Simulation summary

Task: estimate the HSE result for ReNi7 (Fm-3m) (remark: doubtful: it includes the strain energy of another functional's geometry).
Answer: E_form 0.10 eV/atom